When the transition state of the gas-phase silylation Ir(cod)Cp + SiH4 → Ir(SiH3)(cod) + CpH (singlet path, step 2 of 2; cod: 1,5-cyclooctadiene) is calculated with ωB97X-D3(BJ), the iridium–carbon distance for the bond that the reaction cleaves is 2.09 angstrom, the Ir-C MBO (bond broken on reaction) is 1.62, the hydrogen–silicon distance for the bond that the reaction cleaves is 2.56 angstrom, the H-Si MBO (bond broken on reaction) is 0.10, the d(Ir–Si) for the bond formed by the reaction is 2.40 angstrom and the Mayer bond order (MBO) of the Ir–Si bond created during the reaction is 0.82.